Calculated properties

crystal  system  theory  remark  change in supercell dipole along the outward surface normal, from the pre-reaction surface to the post-reaction surface free of gaseous products [e Å]
hydroxylated α-cristobalite SiO2(101) (4.9 OH/nm², single silanols)  etch step (*CH2)SiF2(CH3) + HF(g) + NH3(g) → *CH3 + NH3(g) + SiF3(CH3)(g) (HF breaking the last Si-C back bond, with NH3 as the proton's relay), 1.63 nm² cell  r²SCAN+rVV10  -  0.18
dimerized Si(100)-(2×1) with one terminal Si-Cl bond per dimer atom  etch step (*Si)2SnCl2 → the surface without it + SnCl2(g) (SnCl2 leaving; once the site has reacted with 1 Cl2; Sn in place of the reacting Si atom), 1.18 nm² cell  r²SCAN+rVV10  includes the strain of a crowded layer  0.12